First-principles data

Within DD-PBE0 on HSE06 geometries, an Al_Ga-Ca_Ga pair in monoclinic Ga2O3 (charge +1, spin 1, on the Ga site with 6 O at a mean 2.00 Å and the Ga site with 6 O at a mean 2.00 Å, about C1 symmetry, nucleus: O with 1 Ga at 1.92 Å, 1 Al at 1.96 Å and 1 Ca at 2.31 Å, 3.71 Å from the atom with the most spin) is found to have a ¹⁷O Fermi contact term of -26.3 MHz, a ¹⁷O anisotropic hfi parameter (A∥ − a)/2 of -63.1 MHz, an electric quadrupole interaction constant eQV_zz/h of O-17 of -14.1 MHz and a ∫(ρ↑ − ρ↓) dV over the atom's Voronoi cell of 0.844 electrons.

A Hf_Zr-Ti_Zr pair in monoclinic ZrO2 (space group P2_1/c) (charge -2, spin 1, about C1 symmetry, nucleus: Ti with 7 O at 2.15 to 2.34 Å, part of the defect and with the most spin) was studied in DD-PBE0 on HSE06 geometries (remark: not checked against measurements), where its quadrupole coupling constant eQV_zz/h for titanium-47 equals -19.9 MHz.

Within LAK on r2SCAN geometries, cubic In2O3 (space group Ia-3) in which Bi replaces 3.12% of the In atoms (9.5×10²⁰ cm⁻³) (neutral impurity under periodic boundary conditions, site surrounded by 6 O, site-symmetry group -3, cell held at the undoped r2SCAN lattice, without spin-orbit coupling) (remark: not checked against measurements; another form is close in energy, and other methods may prefer it) is found to have a calculated Eg between filled and empty bands (doped supercell, sampled k-points) of 1.311 eV.

A C_O-Ti_Hf pair in monoclinic HfO2 (charge +1, spin 1/2, on the O site with 3 Hf at a mean 2.08 Å, about C1 symmetry, nucleus: O with 1 C at 1.39 Å, 1 Ti at 2.06 Å and 2 Hf at 2.34 to 2.56 Å, 1.39 Å from the atom with the most spin) was studied in hybrid DFT (HSE06) (remark: this charge is never the stable one), where its net p-electron spin within the atom's projector augmented-wave sphere equals 0.077 electrons.

The etch step NF3(g) → F (on 1 Ti) + F (on 2 Ti) + NF (on 1 O), which frees NOF, with the surface's Ti-O and Ti-O parted (NF3 breaking its N-F bond) on bare anatase TiO2(101) (1.16 nm² cell) was studied in transition-state theory on ωB97M-V//r2SCAN+rVV10 (remark: not checked against measurements), where its log10 of the rate per empty site in s⁻¹ for gas-phase reactant at 1 Torr crossing the barrier at 25 °C equals -11.8, its log10 of the rate per empty site in s⁻¹ for gas-phase reactant at 1 Torr crossing the barrier at 250 °C equals -6.0, its log10 of the rate per empty site in s⁻¹ for gas-phase reactant at 1 Torr crossing the barrier at 600 °C equals -2.7, its common logarithm of the elementary-step rate constant in s⁻¹ at 25 °C, referenced to the adsorbed state equals -7.1, its common logarithm of the elementary-step rate constant in s⁻¹ at 250 °C, referenced to the adsorbed state equals 1.2 and its common logarithm of the elementary-step rate constant in s⁻¹ at 600 °C, referenced to the adsorbed state equals 5.7.

Within r2SCAN on r2SCAN+rVV10 geometries, a Ti atom (in Cl3Ti; bonded to 3 Cl, and to O of the surface) of the adsorbed product of the step O-H* + TiCl4 → O-TiCl3* + HCl on amorphous Al2O3 with a surface OH density of 7.2 nm⁻² (surface coverage 0.90 nm⁻²) (remark: one small patch, and a learned potential made the glass; the surface is metastable, as it has a lower form; the product may have lower forms) is found to have a Ti Bader charge (ground state) of 2.07 e.

The band of the symmetric C-H stretch of CH3 bonded to Si (3 modes per cell) at the reacting site after the step O-H* + SiMe3(NMe2) → O-SiMe3* + HNMe2 on Si(111), with one OH on each top Si atom (1.2 nm² cell) was studied in rev-vdW-DF2 (remark: not checked against measurements; an idealized termination; the product may have lower forms), where its IR band intensity per simulation cell (electric field along the surface normal) equals 10 km/mol.

H transfer from adsorbed SiH2Cl2 to the surface, leaving adsorbed SiHCl2, on Si-terminated C54-TiSi2(111) already bearing 10.3 CH3 per square nanometer (lateral cell area: 1.36 nm²) was studied in harmonic transition-state theory on r2SCAN+rVV10//rev-vdW-DF2 (remark: the same calculation in rev-vdW-DF2 missed its lab check on clean surfaces' barriers; the surface itself rearranges; the layer rearranges into a lower form than its reference; an adsorbed state may be short-lived; the layer has a lower arrangement that the search missed; counts from the reactant's rearranged layer; may include a further rebuilding of the surface; the barrier may be too low, as DFT didn't follow the whole path), where its lg(k_fwd/s⁻¹) at 200 °C equals -7.6, its lg(k_fwd/s⁻¹) at 300 °C equals -4.1 and its lg(k_fwd/s⁻¹) at 400 °C equals -1.6.